First-principles data

| compound | case | functional | remark | result |
|---|---|---|---|---|
| H:Si(100)-2×1 with both atoms of every dimer singly terminated | reaction Si-H* + SiMe3(NHSiMe3) → Si-NHSiMe3* + SiHMe3 (ligand's swap with surface hydrogen), 1.18 nm² cell | r²SCAN+rVV10 | - | TS bond length of the new Si-N bond 1.87 Å; TS bond length of the new Si-H bond 1.81 Å; saddle-point distance R(Si···H) of the bond broken in the reaction 1.81 Å; saddle-point distance R(Si···N) of the bond broken in the reaction 1.99 Å |
| β-Si3N4(0001) slab with 6.0 NH2 and 6.0 NH surface sites per nm² | reaction N-Si(SiCl3)Cl2* + NH2 → N-Si(SiCl3)Cl(NH2)* + Cl (ligand's substitution by a radical; following N-H* + Si2Cl6 → N-Si(SiCl3)Cl2* + HCl; the grafted Si is bonded to one NH of the surface; SiCl3 = trichlorosilyl), 1.50 nm² cell | r²SCAN+rVV10 | - | TS bond length of the new Si-N bond 2.69 Å; saddle-point distance R(Si···Cl) of the bond broken in the reaction 2.07 Å |
| bare TiN(100) surface | reaction SiH2(NEt2)2 → SiH2(NEt2)* + NEt2* (dissociative adsorption), 1.16 nm² cell | r²SCAN+rVV10 | crowded by its periodic images; its electronic state is in doubt | transition-state interatomic distance of the Si–N bond broken in the reaction 3.55 Å; lower bound on the size of the imaginary frequency along the reaction coordinate at the TS 83 cm^-1 |